Ag2CuSn (space group Pmm2), +3% biaxial strain in the (010) plane by r2SCAN+D3(BJ) => DOS within ~0.2 eV of E_F 0.277 states/eV per atom
rhombohedral VAuO2 (space group R-3m) by PBE+D3(BJ) => DOS within ~0.2 eV of E_F 0.400 states/eV per atom, mean magnitude of the group velocity on the Fermi surface 3.095 10⁵ m/s, electron spin polarization in an energy window around E_F 75.24 %, maximum spin magnetic moment on a single atom 0.970 Bohr magnetons
monoclinic Ti2Ba2N3F3 (space group Cm) by DFT-PBE (remark: doubtful) => DOS within ~0.2 eV of E_F 0.266 states/eV per atom
CrB-type SrSi (space group Cmcm), -1.2% biaxial strain in the (100) plane by LDA (VWN) => DOS within ~0.2 eV of E_F 0.387 states/eV per atom
Ta (space group Fm-3m) by revTPSS => DOS within ~0.2 eV of E_F 1.189 states/eV per atom, mean magnitude of the group velocity on the Fermi surface 5.698 10⁵ m/s
alpha-SnO, -0.8% equibiaxial strain in (100) by DFT (LDA) => DOS within ~0.2 eV of E_F 0.034 states/eV per atom, strain energy per atom 0.344 meV atom⁻¹, mean in-plane stress σ_∥ (positive = tensile) -0.367 GPa
cubic AuPtEu2 (space group Fm-3m), +2.4% equibiaxial strain in (001) by DFT-PBEsol (remark: doubtful) => DOS within ~0.2 eV of E_F 1.628 states/eV per atom, electron spin polarization in an energy window around E_F 71.00 %
trigonal MoNbN2 (space group P-3m1), +3% axial strain in the [0001] direction by DFT-PBEsol => DOS within ~0.2 eV of E_F 0.421 states/eV per atom
Mg2Co3Ni3C2 (space group P4mm) by DFT-PBEsol => DOS within ~0.2 eV of E_F 0.680 states/eV per atom, energy relative to the ordered Pmmm structure 5.660 meV atom⁻¹
MoCoNiSi6 (space group Imm2) by DFT-PBE => DOS within ~0.2 eV of E_F 0.276 states/eV per atom
trigonal ZnSiSb2 (space group P3m1), +3.6% axial strain in the [0001] direction by SCAN => DOS within ~0.2 eV of E_F 0.294 states/eV per atom
EuGe2-type CaSi2 by DFT-PBE => DOS within ~0.2 eV of E_F 0.181 states/eV per atom, mean magnitude of the group velocity on the Fermi surface 6.355 10⁵ m/s
monoclinic Nb2TaN3 (space group Cm), uniaxial strain ∥ [010]: +1.5%, transverse dimensions constant by DFT-PBEsol => DOS within ~0.2 eV of E_F 0.089 states/eV per atom, strain energy per atom 4.150 meV atom⁻¹, σ (uniaxial, tension positive) 8.703 GPa
hexagonal Ti2P (space group P-62m) by DFT-PBE => DOS within ~0.2 eV of E_F 0.851 states/eV per atom
Mg2AuSn (space group F-43m) by DFT (r2SCAN) => DOS within ~0.2 eV of E_F 0.466 states/eV per atom, mean magnitude of the group velocity on the Fermi surface 10.03 10⁵ m/s
tetragonal BiPb2AsO6 (space group P4/mmm) by rSCAN => DOS within ~0.2 eV of E_F 0.153 states/eV per atom